1. FeScTaO5 [Pbca, no. 61]: r2SCAN+U volume 12.9 Å^3/atom
2. Ba2Ni2O5 [R32, no. 155], transition: Néel: HSE06 fit to orders, Monte Carlo Néel temperature from HSE06 energy mapping 137 K
3. FeCoAl4 [C2/m, no. 12]: DFT (r2SCAN) net magnetization 0.17 μB per atom
4. Al2VO4 [R-3m, no. 166]: r2SCAN+U bulk modulus B0 84 GPa
5. ZrAu2Al2 [I222]: DFT (r2SCAN) formation energy from the elements -0.48 eV/atom
6. NiWS4 [Ibam, no. 72]: DD-r2SCANH with spin-orbit coupling DD-r2SCANH minimum direct gap minus fundamental gap 0.10 eV
7. RaAu2S2 [I41/amd, no. 141], (105) facet: DFT (r2SCAN) specific surface energy 0.48 J/m²
8. ScNb3Fe8 [P-3m1, no. 164]: PBEsol+DMFT at 600 K with a fixed double counting magnetic-ion contribution to the states at the poorer edge of the DMFT gap (0 if there is no gap or a wide band sets it) 0.00 %
9. CaAgCoF6 [Pmmm, no. 47]: r2SCAN+U net magnetization 0.00 μB per atom
10. SiCO4 [I-4m2]: r2SCAN+rVV10 ρ_calc 2.42 g/cc, formation energy ΔEcp relative to the most competing phases 208 meV/atom, energy of cohesion 6.00 eV/atom
11. Hf3BC2 [R-3m, no. 166]: DFT (r2SCAN) formation energy from the elements -0.97 eV/atom
12. Pb2SbBr [R-3m, no. 166]: r2SCAN+rVV10 volume 33.0 Å^3/atom
13. Sr3VO6 [Cmc21, no. 36]: DFT (r2SCAN) (remark: not an altermagnet) degree of spin polarisation of a current flowing in the best direction 0.00 %, maximum altermagnetic spin splitting 0.00 eV, average altermagnetic spin splitting 0.000 eV
14. NaCrTe2 [P-3m1, no. 164], (01-12) facet: DFT (r2SCAN) specific surface energy 0.40 J/m²
15. WBi [Pnma, no. 62]: r2SCAN+rVV10 net magnetization 0.00 μB per atom
16. ScZn2Ga [Cmc21, no. 36]: DFT (r2SCAN) formation energy from the elements -0.40 eV/atom